PW6B95-D3(BJ)//ωB97X-D3(BJ) run on gaseous Co(HCOO)Cp finished: energy of the doublet relative to the quartet = 29.0 kJ/mol
PW6B95-D3(BJ)//ωB97X-D3(BJ) run on gaseous Ir(C2H5)F5 (remark: strong spin-orbit coupling is left out) finished: energy of the doublet relative to the quartet = 8.6 kJ/mol
r²SCAN-D4//ωB97X-D3(BJ) run on gaseous RhHF5 (remark: the doublet is spin-contaminated, so the true gap may be twice this; a species has a lower, rearranged form) finished: energy of the doublet relative to the quartet = 146.2 kJ/mol
ωB97M-V//ωB97X-D3(BJ) run on gaseous Co(SiH2Cl)(tmeda)Cl, tmeda: tetramethylethylenediamine finished: energy of the doublet relative to the quartet = 39.5 kJ/mol
r²SCAN-D4//PBE0-D3(BJ) run on gaseous ReCl4 (remark: a ground state's spin is unsure) finished: energy of the doublet relative to the quartet = 20.4 kJ/mol
ωB97M(2)//PBE0-D3(BJ) run on gaseous TiEt (remark: a ground state's spin is unsure) finished: energy of the doublet relative to the quartet = 24.2 kJ/mol
ωB97M-V//ωB97X-D3(BJ) run on gaseous Ni(CH3C(O)CHC(CH2)O)(acac), acac: acetylacetonate (remark: a ground state's spin is unsure) finished: energy of the doublet relative to the quartet = 5.4 kJ/mol
r²SCAN-D4//PBE0-D3(BJ) run on gaseous Co(iPr-amd)2, iPr-amd: N,N'-diisopropylacetamidinate finished: energy of the doublet relative to the quartet = 37.5 kJ/mol